DFT results

gas-phase dissociation MoCl5(NHtBu) → MoCl5 + NHtBu by PBE0-D3(BJ)//ωB97X-D3(BJ) (remark: not checked against measurements; the neutral has a lower form) → bond dissociation energy at 0 K 1.35 eV
gas-phase dissociation EtOH → CH2OH + CH3, parent molecule: ethanol by ωB97M-V//ωB97X-D3(BJ) (remark: not checked against measurements) → bond dissociation energy at 0 K 3.68 eV
gas-phase dissociation MgH(NEtMe) → MgH + NEtMe by PBE0-D3(BJ)//ωB97X-D3(BJ) (remark: not checked against measurements) → bond dissociation energy at 0 K 2.77 eV
gas-phase dissociation HNsBu2 → CH3CH2CH(CH3)NHC(CH3)CH2CH3 + H, parent molecule: di-sec-butylamine by r²SCAN-D4//ωB97X-D3(BJ) (remark: not checked against measurements) → bond dissociation energy at 0 K 3.56 eV
reaction Pt(CO)(g) → Pt(g) + CO(g) by r²SCAN-D4//ωB97X-D3(BJ) (remark: not checked against measurements; includes a large, rough spin-orbit shift; a ground state's spin is unsure) → bond dissociation energy at 0 K 3.33 eV
the gas-phase dissociation AsH2(SH) → AsH2 + SH by B2GP-PLYP-D3(BJ)//ωB97X-D3(BJ) (remark: not checked against measurements) → bond dissociation energy at 0 K 2.50 eV
vapor-phase elimination of atomic O from GaO2 to give GaO by PBE0-D3(BJ)//ωB97X-D3(BJ) (remark: not checked against measurements) → bond dissociation energy at 0 K 3.02 eV
gas-phase dissociation MgCl(OtBu) → MgCl + OtBu by PBE0-D3(BJ)//ωB97X-D3(BJ) (remark: not checked against measurements) → bond dissociation energy at 0 K 3.85 eV